DFT results

When an oxygen-site vacancy next to a hydrogen interstitial in monoclinic hafnium oxide [No. 14] (charge -2, spin 1/2, on the O site with 4 Hf at a mean 2.20 Å, about C1 symmetry, nucleus: O with 4 Hf at 2.11 to 2.27 Å, 2.27 Å from the atom with the most spin) is calculated with PBEsol on HSE06 geometries, the isotropic ¹⁷O HFCC is -3.30 MHz, the anisotropic part b of the ¹⁷O hyperfine interaction (A∥ = a_iso + 2b) is -2.66 MHz and the local spin population from Voronoi analysis is 0.035 electrons. When the reaction O-H* + HfBr4 → O-HfBr3* + HBr (first ligand exchange) on hydroxylated α-cristobalite SiO2(101) with 4.9 single silanols per nm² (1.63 nm² simulation cell) is calculated with ωB97M-V//r²SCAN+rVV10 (remark: not checked against measurements), the adsorption energy of the reactant before it reacts (negative values mean binding) is -1.19 eV, the energy of the separated products relative to the separated reactants is -0.65 eV, the reaction energy ΔE, separated reactants → separated products, at the most favorable site found is -0.75 eV, the energy of reaction from isolated reactants to adsorbed products, before any product desorbs is -0.89 eV and the desorption energy of the gas-phase product is 0.24 eV. We ran a collision-limit estimate on PBE0-D3(BJ) on the gas-phase reaction ZrEtCl3 → ZrEtCl2 + Cl (remark: not checked against measurements) and found that its log₁₀ of the upper-bound high-pressure-limit rate coefficient in s⁻¹ at 200 °C is -37.1, its log₁₀ of the upper-bound high-pressure-limit rate coefficient in s⁻¹ at 300 °C is -27.7 and its log₁₀ of the upper-bound high-pressure-limit rate coefficient in s⁻¹ at 400 °C is -21.1. When the aqueous cleavage of the Si-N bond of Si(OH)3-NHSiF3 (a cluster model of silicon nitride) by H3PO4 (3 further explicit waters, etchant at 1 mol/L, associative path) is calculated with r²SCAN-D4/SMD//B3LYP-D4 (remark: this method missed its lab check; ωB97M-V's Si-N barriers are far below those from measured etch rates), the largest free energy barrier at 25 °C measured from the reactants or any preceding minimum is 55.3 kJ/mol and the log10 of the Eyring rate constant per bond (s⁻¹) at 25 °C and 1 M etchant is 3.1. When a substitutional gold impurity next to a substitutional nitrogen impurity in silicon-I (charge +1, Cs symmetry, local vibrational mode: the 2nd highest of 2) is calculated with PBEsol at r²SCAN's lattice, the ω_harm (64-site cell, 1 k-point) is 628 cm⁻¹. We ran RPBE//rev-vdW-DF2 on the conversion of adsorbed CHCHCHC and adsorbed oxygen into adsorbed CCHCHC and adsorbed OH on Rh(211) (remark: not checked against measurements) and found that its reaction energy at infinite separation of the adsorbed species is -0.14 eV. When indium on the gallium site in ordered Ga0.125Al0.875N [No. 8] (ordered phase of the alloy) is calculated with DD-RSH-CAM, the shortest In–N bond length, q = 0 is 2.08 angstrom and the In dopant offset from the lattice site at q = 0 is 0.01 angstrom. We ran LAK + a wind-force scattering model on the impurity-diffusion jump of one silver atom into a neighboring ruthenium vacancy in ruthenium [No. 194] (hop length 2.7 Å, hop vector (1, 1, 0) in units of the lattice vectors a, b, c) (remark: the same calculation in r2SCAN missed its lab check; the calculated sign isn't robust; its sign is often wrong in transition metals) and found that its electron-wind coefficient K = Z*_wind ρ for current along the jump (negative for a push along the electron flow) is 0.000 μΩ-cm. When the reaction MoCp(CO)2(NO)* → Mo(CO)2(NO)* + (Cp)* on Mo(110) precovered with 11.4 H per nm² (periodic surface cell of 1.75 square nanometres) is calculated with optB88-vdW//rev-vdW-DF2 (remark: the same calculation in rev-vdW-DF2 missed its lab check on clean surfaces' barriers; an adsorbed state may be short-lived; DFT didn't follow the whole path), the transition-state energy relative to the adsorbed reactant is 4.29 eV. We ran a collision-limit estimate on PBE0-D3(BJ) on the gas-phase reaction InCl3(NCMe) → InCl3 + MeCN (NCMe: acetonitrile) (remark: not checked against measurements) and found that its log₁₀ of the upper-bound high-pressure-limit rate coefficient in s⁻¹ at 200 °C is 7.4, its log₁₀ of the upper-bound high-pressure-limit rate coefficient in s⁻¹ at 300 °C is 9.0 and its log₁₀ of the upper-bound high-pressure-limit rate coefficient in s⁻¹ at 400 °C is 10.2. We ran DFT-PBEsol on germanium on the silicon site in nickel monosilicide [No. 62] (remark: not checked against measurements) and found that its defect formation energy relative to the lowest-energy Ge site at the Ni-rich limit where a native defect becomes spontaneous is 0.00 eV, its defect formation energy relative to the lowest-energy Ge site at the Si-rich limit where a native defect becomes spontaneous is 0.00 eV and its relative formation energy of Ge (most stable site = 0) at chemical potentials midway between the two limits is 0.00 eV. We ran r²SCAN-D4//ωB97X-D3(BJ) on gaseous MnI2 (name: manganese diiodide) (remark: not checked against measurements; includes a large, rough spin-orbit shift) and found that its IE_v is 8.86 eV. We ran PBEsol on r²SCAN+rVV10 geometries on a rutile-type TiO2–GeO2 superlattice with (101) interfaces (alternating 1 and 1 cation planes, zero stress, space group P21/c, ideal rutile axes) (remark: not checked against measurements) and found that its average Born effective charge of O along the a axis is -2.61 e, its average Z*bb(O) is -2.62 e and its avg. O Born effective charge (BEC, cc component) is -2.98 e. We ran transition-state theory with Eckart tunneling on PBE0-D3(BJ)//ωB97X-D3(BJ) on the protolytic cleavage of a ligand from Al(CH3)3 by (CH3)3CNH2 yielding Al((CH3)3CNH)(CH3)2 and CH4 in the gas phase (remark: the same calculation in ωB97M-V missed its lab check on rates) and found that its log10 k_HPL at 100 °C (k in cm³/molecule/s) is -15.8, its log10 k_HPL at 200 °C (k in cm³/molecule/s) is -15.6, its log10 k_HPL at 300 °C (k in cm³/molecule/s) is -15.5 and its log10 k_HPL at 400 °C (k in cm³/molecule/s) is -15.3. We ran DFT-r2SCAN on an O atom (bonded to 1 In, 1 Ga and 1 Zn; 3.38 Å from the defect) at interstitial H (charge +1; as a hydroxyl; nearest metals Zn at 2.5 Å, Zn at 2.6 Å, In at 2.7 Å, Zn at 2.9 Å and Zn at 3.0 Å) in amorphous InGaZnO4 quenched at 3 K/ps (remark: such values missed their lab check; a learned potential made the glass) and found that its nuclear quadrupole coupling constant C_Q of ¹⁷O is 3.34 MHz and its EFG asymmetry parameter η is 0.69. We ran LAK on hexagonal nickel antimonide (r2SCAN lattice parameters and atomic positions) and found that its vF (Fermi-surface average) is 8.81 ×10⁵ m/s. We ran ωB97M-V//ωB97X-D3(BJ) on gaseous BH(OH) (name: hydrido(hydroxo)boron) and found that its cation relaxation energy (E_relaxed − E_neutral geometry) is -1.45 eV. We ran PBEsol on rescaled r²SCAN geometries on a freestanding 1.24-nm-thick (111)-oriented thin film of nickel disilicide [No. 225] (12 atomic planes, both sides ending in Si 0.78 Å above the adjacent Ni plane as cut, ordered F overlayer adsorbed on the upper side at 8 atoms nm⁻², current in the [10-1] direction at 300 K) (remark: not checked against measurements) and found that its G_ball/W (ΔEF = -0.2 eV) is 8.01 G₀/nm, its G_ball/W (ΔEF = -0.1 eV) is 7.69 G₀/nm, its G_ball/W (ΔEF = +0.1 eV) is 8.03 G₀/nm and its G_ball/W (ΔEF = +0.2 eV) is 8.55 G₀/nm. When C_S point defect in 1L Janus MoSSe (2H), free-standing is calculated with DFT-HSE06, the favoured charge state q for EF in the middle of the gap is 0.00 e, the highest thermodynamically stable charge state is 0.00 e and the lowest thermodynamically stable charge state is -1 e. We ran PBEsol + Boltzmann transport with a constant relaxation time on Ca5Ge3 [I4/mcm] (r2SCAN structure) (remark: the same calculation in r2SCAN missed its lab check on Hall coefficients for a constant mean free path; the structure isn't fully relaxed; a component's sign depends on the scattering that is assumed) and found that its ordinary Hall effect (OHE) coefficient in a weak a-axis magnetic field at 295 K (negative for electrons) is -58.3 ×10⁻¹⁰ m³/C, its initial slope dρ_H/dB of the ordinary Hall resistivity at 295 K for B ∥ c (negative if electron-like) is -126 ×10⁻¹⁰ m³/C and its orientation-averaged normal Hall coefficient at 295 K (low field, negative for n-type conduction) is -80.8 ×10⁻¹⁰ m³/C. When B2 GaRu ((111) single crystal, transport along [10-1], fully diffuse surface scattering (p = 0)) is calculated with r²SCAN + a Boltzmann size-effect model (remark: not checked against measurements; its bulk resistivity comes from a calculation that missed its lab check), the 295 K resistivity of a 5 nm-thick film is 16.6 μΩ-cm, the 295 K resistivity of a 10 nm-thick film is 13.4 μΩ-cm and the 295 K resistivity of a 20 nm-thick film is 11.7 μΩ-cm. We ran one-shot HSE06 on r²SCAN+rVV10 orbitals and geometries on an isolated slab with 8 metal-atom layers built from bulk P21/c ZrO2 in the (-101) orientation (both in-plane lattice parameters strained by +1.5%, bare faces) (remark: not checked against measurements; the k-mesh can miss a band edge) and found that its bulk-referenced electron affinity (average of the two surfaces) is 1.95 eV. We ran transition-state theory on rev-vdW-DF2//r²SCAN+rVV10 on the reaction O-H* + HfCl4 → O-HfCl3* + HCl at a full inhibitor layer of acetic acid (bound by AcOH + OH* → C2H3O2* + H2O; 5.7 per nm²), less one molecule per cell, on native oxide of Co metal (wurtzite CoO(0001) model, 5.7 bridging OH groups per nm²) (1.40 nm² supercell, gas pressure 10 Pa) (remark: not checked against measurements; from a constrained structure, not a true saddle; the products lie above the transition state; this method nearly closes the oxide's gap; with estimated vibrations) and found that its log10 of the net rate per site in s⁻¹ at 150 °C, for this reaction in the absence of competing ones is -0.1, its log10 of the net rate per site in s⁻¹ at 250 °C, for this reaction in the absence of competing ones is 3.0 and its log10 of the net rate per site in s⁻¹ at 350 °C, for this reaction in the absence of competing ones is 4.0. We ran LAK on r²SCAN geometries on an O atom (bonded to 3 In and 1 Ga; 3.12 Å from the defect) at an O vacancy holding one H (charge -1; as H on metal; the missing O was bonded to 2 In and 1 Ga; nearest metals Ga at 2.0 Å, In at 2.7 Å, In at 3.0 Å, In at 3.1 Å and In at 3.4 Å) in amorphous mixed oxide of indium, gallium and zinc in the atomic proportions 10:1:1 (remark: such values missed their lab check; a learned potential made the glass; it may ionize in a larger cell; metals trap two of the electrons, and in HSE06 such forms are almost never as stable as charge +1; includes a lasting rearrangement of the glass) and found that its nuclear quadrupole coupling constant C_Q of ¹⁷O is 3.50 MHz.